DFT results

Formula	Case	Method	B-H distance in the transition state (breaking bond) [Å]	Magnitude of the transition state's imaginary frequency (rigid slab) [cm-1]	Net Bader charge on the adsorbate in the transition state [e]	Zero-point correction to the forward barrier [eV]
elementary step BH$_3$* → BH$_2$* + H* on I-covered Mo(110) with 6.2 preadsorbed I atoms per nm²	supercell area of 1.12 nm²	rev-vdW-DF2	1.84	601	-0.88	-0.11